{"compound": "InGaZnO4 with an amorphous structure", "system": "In atom (bonded to 6 O at 2.04 to 2.45 Å), defect-free, melt-quenched sample 4", "method": "HSE06 on r2SCAN geometries", "remark": "such values missed their lab check, which had only other elements; a learned potential made the glass", "¹¹⁵In C_Q [MHz]": 78}